* alpha-quartz O2Si, pair made of a carbon-on-silicon substitution and an arsenic-on-silicon substitution, charge 0, spin 1/2, about C1 symmetry, nucleus: O with 1 Si at 1.62 Å and 1 As at 1.73 Å, 1.73 Å from the atom with the most spin, the lower in isotropic coupling's size of 2 such: PBEsol on HSE06 geometries (remark: this charge is never the stable one) ¹⁷O isotropic hyperfine coupling constant -22.7 MHz, electron–nuclear dipolar coupling constant T for ¹⁷O (A∥ = A_iso + 2T) -7.26 MHz, C_Q(¹⁷O) -7.80 MHz, integrated spin magnetization in the atom's Voronoi volume 0.041 electrons